GaAlN2 (Pmmn) (+4.5% shear strain between [010] and [001]) was studied in PBEsol (remark: without LO-TO splitting), where its highest Γ-point phonon frequency equals 674 cm^-1.